HSE06 hybrid DFT run on Ba₂Bi₂O₇ (C2/m, #12) finished: calculated band-gap energy = 2.65 eV
evGW0@r2SCAN run on SnIBr2 (C2/m) finished: calculated band-gap energy = 4.49 eV